Within r2SCAN+rVV10, Sc substituting for Nb in VNb2TaO8 (P2/m) (1 in 4) is found to have a DOS near EF (about ±0.4 eV) of 0.237 states/eV per atom, an electron spin polarization in an energy window around EF of 66.77 %, a total spin moment ms of the cell of 5.982 Bohr magnetons and a maximum local spin moment of 1.812 Bohr magnetons.